Within r2SCAN with independent particles and G0W0's gap, at 315 nm, hexagonal La2O2S is found to have a birefringence at 315 nm, if that lies below the direct gap of 0.018 and a refractive index at 315 nm, if that lies below the direct gap of 2.25.